Simulation summary

Q: What does DFT (r2SCAN) give for Al7 Mn1 Zr4 (Amm2, orthorhombic)?
A: The total magnetic moment per atom is 0.23 Bohr magnetons per atom.

Q: What does DFT (PBEsol) give for a (001)-oriented slab of Fe1 Ni1 (film thickness ca. 9 Å, Miller–Bravais indices {10-10} in the underlying hexagonal lattice)?
A: The mean density of states in a window of roughly ±0.2 eV centred on E_F is 0.778 states/eV per atom, the DOS spin polarization near E_F is -54.31 % and the maximum local spin moment is 2.792 μB.

Task: estimate the DFT (LDA) result for a nanosheet of Bi2 S1 Se1 Te1 (R3m, rhombohedral) (1L) (remark: doubtful).
Answer: ionization potential 5.63 eV

Q: What does PET-OMat-S (machine-learned potential) give for a neutral Ba vacancy (site 1 of 2) in Ba3CaF4Cl4 (I4mm) (24-atom cell, from the pure elements)?
A: The energy of formation is 8.75 eV.

Q: What does DFT (PBE) give for VSnO4 (I41md)?
A: The total magnetic moment per atom is 0.17 Bohr magnetons per atom.

Task: estimate the AM05 result for S substituting for N in AlN (Fm-3m) (1 in 27) (remark: doubtful).
Answer: cell spin magnetic moment 0.298 μB and maximum local spin moment 0.032 μB

Task: estimate the DFT (PBEsol) result for Ag1 Mo1 (P21/m, monoclinic).
Answer: average volume per atom 16.0 Å3/atom

Q: What does DFT (PBEsol) give for Hf1 N1 Zr1(100) (Pmn21, orthorhombic) (8.1 Å slab)?
A: The E_surf is 2.54 J m-2.